{"compound": "Sc₃Pb", "space_group": "Pm-3m, No. 221", "method": "revTPSS", "DOS within ~0.2 eV of E_F [states/eV per atom]": 2.175, "average Fermi velocity [10⁵ m/s]": 1.735}
{"compound": "chalcopyrite-type ZnGeP₂", "system": "applied [100]–[001] shear of +3.38%", "method": "LDA", "elastic strain energy [meV/atom]": 4.768, "shearing stress (τ) [GPa]": 2.327}
{"compound": "Zr₃RhGa₅", "space_group": "P-62m, No. 189", "method": "rev-vdW-DF2", "formation energy from the elements [eV/atom]": -0.68}
{"compound": "HfPdGe", "space_group": "F-43m, No. 216", "method": "AM05", "lowest ω_opt(Γ) (< 0 if imaginary) [cm⁻¹]": 172.0, "mean electronic dielectric constant ε_∞": 18.38, "orientationally averaged refractive index in the long-wavelength limit": 4.287, "birefringence (n_e − n_o)": 0.000}
{"compound": "Cs2NaLuI6", "space_group": "Fm-3m", "method": "r2SCAN", "theoretical smallest valence-to-conduction band gap at the same k-point [eV]": 3.849}
{"compound": "Re₂CoZn", "space_group": "P4mm, No. 99", "method": "r2SCAN", "magnetization M [μB per atom]": 0.40}
{"compound": "Si5Sn", "space_group": "I-4m2", "method": "r2SCAN", "formation energy from the elements [eV/atom]": 0.10}
{"compound": "RbLiTeBr₆", "space_group": "P312, No. 149", "method": "HISS", "bulk modulus K [GPa]": 11}
{"compound": "Sn₂Ge₉Pb", "space_group": "P3m1, No. 156", "method": "r2SCAN", "DOS within ~0.4 eV of E_F [states/eV per atom]": 0.079}
{"compound": "Sr₃Sc₂O₅Te", "space_group": "P4/mmm, No. 123", "method": "SevenNet-l3i5 (machine-learned potential)", "second-order elastic constant C44 [GPa]": 29.21, "Poisson's ratio ν_H in the Hill approximation": 0.304, "longitudinal sound velocity v_l (polycrystalline) [km/s]": 5.203, "aggregate shear-wave velocity V_S [km/s]": 2.759, "θ_D from the mean sound velocity [K]": 350.7}
{"compound": "Zr₂AuB₂", "space_group": "Cmmm, No. 65", "method": "r2SCAN", "electron-phonon resistivity at 300 K [μΩ·cm]": 23.9}
{"compound": "RbHS", "space_group": "Cmcm, No. 63", "system": "pressurized to 3 GPa", "method": "r2SCAN", "ε(0)": 5.7}